First-principles data

initially bare α-MoO3(010), after replacing 3.1 O per nm² by 2 Cl each (1.29 nm² cell) was studied in r2SCAN+rVV10 (remark: a rebuilt layer, which a real surface needn't reach; from a provisional projection; the slab may be too thin), where its mean Cl-Mo ICOHP (added Cl bonded to 1 Mo) equals -4.79 eV and its mean Cl-Mo bond order ICOBI (added Cl bonded to 1 Mo) equals 0.90.